{"formula": "Co3Pd5", "sg": "Cmmm", "xc": "r2SCAN+rVV10", "G [GPa]": 76, "Young's modulus [GPa]": 202}
{"formula": "C14 Laves phase NbFe2", "xc": "r2SCAN", "mass per unit volume [g/cm^3]": 8.25, "energy relative to competing phases [meV atom⁻¹]": 3, "cohesive energy (E_coh) [eV per atom]": 5.28, "DOS at the Fermi level [per eV per atom]": 0.88}
{"formula": "ordered Ga0.5Al0.5Sb", "sg": "R3m", "xc": "r2SCAN+rVV10", "formation energy [eV per atom]": -0.2}
{"formula": "KPb31Se32", "sg": "Pm-3m", "xc": "r2SCAN+rVV10", "magnetization M [μB per atom]": 0.0}